Crystal  Space group  Case  Functional  Result
BaZrSiO₅  #15  Lu replacing Ba, 1-in-4 replacement  r2SCAN  calculated widest gap near the Fermi level 4.256 eV; calculated gap between filled and empty levels 0.000 eV
Hf₃Zr₃CoIn₂  #189  -  PBEsol+DMFT  largest lasting moment of a d shell in the paramagnet 0.089 μB; largest instantaneous moment of a d shell 1.452 μB; mass enhancement of the quasiparticles 1.024
Ga2NP  P1  S substituting for P (site 2 of 2), 1 in 8  r2SCAN  lattice constant a 3.540 Å; lattice constant b 6.067 Å; lattice constant c 6.126 Å; mean distance from the doped site to its 4 nearest neighbours 2.389 Å; change in volume per atom 0.588 %
KGeCl₃  #11  Ga replacing Ge, 1-in-6 replacement  MACE-MPA-0 (machine-learned potential)  substitution energy 0.13 eV
Y₄Ag  #139  -  OFR2  density of states within about 0.2 eV of the Fermi level 1.533 states/eV per atom
chalcopyrite BeSiAs₂  -  -  r²SCAN0  volume 18.6 Å³/atom
Ti₃Fe₂Al  #123  (101) facet, t_film = 5.6 Å  r2SCAN  surface energy 2.45 J/m2
CoNi₃Cu₃  #160  (112̄0) facet, t_film = 6.2 Å  PBEsol  density of states within about 0.2 eV of the Fermi level 1.097 states/eV per atom; spin polarisation near the Fermi level -67.89 %; largest spin moment on one atom 1.888 μB
PtGeTe  #29  (100) facet, t_film = 12.5 Å  MACE-MPA-0 (machine-learned potential)  surface energy 0.59 J/m2
Nb₂Mo₄IrAl  #6  neutral Nb vacancy (site 1 of 2), 32-atom host supercell  PBEsol  density of states within about 0.4 eV of the Fermi level 0.921 states/eV per atom
MoTe₂  -  Cr replacing Mo in a sheet, 1-in-12 replacement  r2SCAN  electron affinity 4.13 eV
Nb₂MoSe₂Te₄  #156  -  optB88-vdW  density of states within about 0.4 eV of the Fermi level 0.635 states/eV per atom